Ca4H7F (P-43m) by HSE06 -> formation energy from the elements -1.02 eV/atom
LiCsS (P2_1/m) by HSE06 -> computed band gap 3.18 eV